DFT results

We ran r2SCAN on ZrCoGa (space group P-62m) and found that its modulus of elasticity in shear is 72.5 GPa, its elastic modulus (E) is 186 GPa, its ν is 0.28, its ρ is 7.86 g/cm^3, its incompressibility K is 144 GPa and its universal elastic anisotropy (AU) is 0.57.
We ran r²SCAN+U on NbO6Ti2 (space group P-31m) and found that its modulus of elasticity in shear is 132 GPa, its elastic modulus (E) is 334 GPa, its ν is 0.27, its ρ is 4.90 g/cm^3, its incompressibility K is 240 GPa and its universal elastic anisotropy (AU) is 0.31.
When GaS (space group P-6m2) is calculated with r²SCAN+rVV10, the modulus of elasticity in shear is 22.8 GPa, the elastic modulus (E) is 56.5 GPa, the ν is 0.24, the ρ is 3.92 g/cm^3, the incompressibility K is 28.3 GPa and the universal elastic anisotropy (AU) is 3.8. Experiment gives GaS (P63/mmc) a bulk modulus of 37 GPa. Experiment gives GaS (hexagonal, P63/mmc) a density of 3.75 g/cm³.
We ran r²SCAN+U+rVV10 on Mn5NiO12 (space group C2/m) and found that its modulus of elasticity in shear is 53.2 GPa, its elastic modulus (E) is 131 GPa, its ν is 0.23, its ρ is 4.70 g/cm^3, its incompressibility K is 44.6 GPa and its universal elastic anisotropy (AU) is 13.
When C18H18Bi2Br6S4 (space group P-1) is calculated with r²SCAN+rVV10, the modulus of elasticity in shear is 6.7 GPa, the elastic modulus (E) is 16.8 GPa, the ν is 0.26, the ρ is 3.00 g/cm^3, the incompressibility K is 10.6 GPa and the universal elastic anisotropy (AU) is 3.8.
We ran r2SCAN on N6Sc5V (space group C2/m) and found that its modulus of elasticity in shear is 154 GPa, its elastic modulus (E) is 372 GPa, its ν is 0.21, its ρ is 4.56 g/cm^3, its incompressibility K is 212 GPa and its universal elastic anisotropy (AU) is 0.15.
When AlMn2Ni9 (space group P4/mmm) is calculated with r2SCAN, the modulus of elasticity in shear is 98.5 GPa, the elastic modulus (E) is 252 GPa, the ν is 0.28, the ρ is 8.30 g/cm^3, the incompressibility K is 191 GPa and the universal elastic anisotropy (AU) is 1.2.
When Ni4ScSi (space group Cmmm) is calculated with r2SCAN, the modulus of elasticity in shear is 86.3 GPa, the elastic modulus (E) is 224 GPa, the ν is 0.30, the ρ is 6.82 g/cm^3, the incompressibility K is 183 GPa and the universal elastic anisotropy (AU) is 0.17.
When FH3KO4P (space group P21/c) is calculated with r2SCAN, the modulus of elasticity in shear is 13.4 GPa, the elastic modulus (E) is 32.8 GPa, the ν is 0.22, the ρ is 2.30 g/cm^3, the incompressibility K is 18.6 GPa and the universal elastic anisotropy (AU) is 1.2.
We ran r2SCAN on IrRhW (space group P21/m) and found that its modulus of elasticity in shear is 177 GPa, its elastic modulus (E) is 452 GPa, its ν is 0.28, its ρ is 18.3 g/cm^3, its incompressibility K is 340 GPa and its universal elastic anisotropy (AU) is 0.09.
When Co2IrNi8 (space group C2/m) is calculated with r2SCAN, the modulus of elasticity in shear is 105 GPa, the elastic modulus (E) is 273 GPa, the ν is 0.30, the ρ is 10.7 g/cm^3, the incompressibility K is 230 GPa and the universal elastic anisotropy (AU) is 1.3.
When K2MgO6Pt2 (space group C2/m) is calculated with r2SCAN, the modulus of elasticity in shear is 48.2 GPa, the elastic modulus (E) is 123 GPa, the ν is 0.28, the ρ is 6.46 g/cm^3, the incompressibility K is 89.4 GPa and the universal elastic anisotropy (AU) is 1.4.
We ran r²SCAN+U on CrCu2O4Sc (space group P-3m1) and found that its modulus of elasticity in shear is 55.7 GPa, its elastic modulus (E) is 150 GPa, its ν is 0.35, its ρ is 5.05 g/cm^3, its incompressibility K is 153 GPa and its universal elastic anisotropy (AU) is 2.8.
When Cr4V5Zn (space group P4/mmm) is calculated with r2SCAN, the modulus of elasticity in shear is 54.0 GPa, the elastic modulus (E) is 142 GPa, the ν is 0.31, the ρ is 6.77 g/cm^3, the incompressibility K is 125 GPa and the universal elastic anisotropy (AU) is 0.35.
When Ag5F5O (space group C2/m) is calculated with r2SCAN, the modulus of elasticity in shear is 6.9 GPa, the elastic modulus (E) is 20.0 GPa, the ν is 0.45, the ρ is 6.54 g/cm^3, the incompressibility K is 64.4 GPa and the universal elastic anisotropy (AU) is 5.9.
When Ag2Au3Zn3 (space group Immm) is calculated with r2SCAN, the modulus of elasticity in shear is 21.9 GPa, the elastic modulus (E) is 62.2 GPa, the ν is 0.42, the ρ is 13 g/cm^3, the incompressibility K is 126 GPa and the universal elastic anisotropy (AU) is 5.8.
We ran r2SCAN on In6LaPd4 (space group P-6m2) and found that its modulus of elasticity in shear is 31.2 GPa, its elastic modulus (E) is 84.9 GPa, its ν is 0.36, its ρ is 9.04 g/cm^3, its incompressibility K is 99.5 GPa and its universal elastic anisotropy (AU) is 0.13.
We ran r2SCAN on AgGe4Pd3Y2 (space group P-4m2) and found that its modulus of elasticity in shear is 27.1 GPa, its elastic modulus (E) is 75.6 GPa, its ν is 0.39, its ρ is 7.97 g/cm^3, its incompressibility K is 117 GPa and its universal elastic anisotropy (AU) is 0.52.
When RuV3Zr2 (space group P63/mmc) is calculated with r2SCAN, the modulus of elasticity in shear is 47.0 GPa, the elastic modulus (E) is 129 GPa, the ν is 0.37, the ρ is 7.32 g/cm^3, the incompressibility K is 162 GPa and the universal elastic anisotropy (AU) is 1.1.
When ScV3B8 (space group P6/mmm) is calculated with r2SCAN, the modulus of elasticity in shear is 253 GPa, the elastic modulus (E) is 576 GPa, the ν is 0.14, the ρ is 4.77 g/cm^3, the incompressibility K is 263 GPa and the universal elastic anisotropy (AU) is 0.11.
We ran r2SCAN on B8Cr2ScY (space group Pmc21) and found that its modulus of elasticity in shear is 212 GPa, its elastic modulus (E) is 476 GPa, its ν is 0.12, its ρ is 4.77 g/cm^3, its incompressibility K is 208 GPa and its universal elastic anisotropy (AU) is 0.06.
We ran r2SCAN on CaInMgPt (space group Cmc21) and found that its modulus of elasticity in shear is 29.6 GPa, its elastic modulus (E) is 76.8 GPa, its ν is 0.30, its ρ is 6.95 g/cm^3, its incompressibility K is 63.4 GPa and its universal elastic anisotropy (AU) is 0.89.
We ran r2SCAN on Cu2MgZr2 (space group P42/mnm) and found that its modulus of elasticity in shear is 40.1 GPa, its elastic modulus (E) is 107 GPa, its ν is 0.33, its ρ is 6.18 g/cm^3, its incompressibility K is 106 GPa and its universal elastic anisotropy (AU) is 0.24.
We ran r2SCAN on As2SSc5 (space group Pnma) and found that its modulus of elasticity in shear is 52.7 GPa, its elastic modulus (E) is 134 GPa, its ν is 0.27, its ρ is 4.46 g/cm^3, its incompressibility K is 94.4 GPa and its universal elastic anisotropy (AU) is 0.35.